Calculated properties

orthorhombic InS, chromium atom occupying a sulfur lattice site (Cr_S), sublattice concentration 1/16 / DFT-PBEsol / ΔE_sub: 3.93 eV
Bi₄GeSnTe₈, lead atom occupying a bismuth lattice site (Pb_Bi) (site 2 of 2) in a sheet, sublattice concentration 1/8 / DFT-PBEsol (remark: doubtful) / ΔE_sub: 0.25 eV
triclinic As₂Sc₆SeTe₃ [#2], phosphorus atom occupying a tellurium lattice site (P_Te) (site 1 of 2), sublattice concentration 1/9 / DFT-PBEsol / ΔE_sub: -0.63 eV
TaMo3Se8 [Pmm2], Cl substituting for Se (site 3 of 4), 1 in 16 / rev-vdW-DF2 (remark: doubtful: it includes the strain energy of another functional's geometry) / ΔE_sub: 0.12 eV
A15 Ti3Ir [Pm-3n], Re substituting for Ti, 1 in 24 / PET-OMat-S (machine-learned potential) / ΔE_sub: -0.08 eV
monoclinic AsRh₄Sn₃ [#6], platinum atom occupying a rhodium lattice site (Pt_Rh) (next to 1 As, 2 Rh and 5 Sn), sublattice concentration 1/16 / MS1 (remark: doubtful: it includes the strain energy of another functional's geometry) / ΔE_sub: -0.25 eV
Sn4PtS8Se2 [P3m1], Bi substituting for Se (next to 3 Pt), 1 in 6 / HSE06+D3(BJ) (remark: doubtful: it includes the strain energy of another functional's geometry) / ΔE_sub: 1.16 eV
tetragonal As₆BGa₄In [#115], tin atom occupying an indium lattice site (Sn_In), sublattice concentration 1/4 / DFT-r2SCAN / ΔE_sub: 1.17 eV
Y3Cu4Si4 [C2/m], Co substituting for Cu, 1 in 12 / PET-OMat-S (machine-learned potential) / ΔE_sub: 0.01 eV
rhombohedral InLa₃O [#166], thallium atom occupying an indium lattice site (Tl_In), sublattice concentration 1/7 / DFT-HSE06 / ΔE_sub: 0.25 eV
SrAu2ZnGa [I-4m2], Cd substituting for Ga, 1 in 5 / DFT-r2SCAN / ΔE_sub: 0.28 eV
MgCu2SiS4 [Pmn21], Sb substituting for Si, 1 in 4 / DFT-r2SCAN / ΔE_sub: 2.72 eV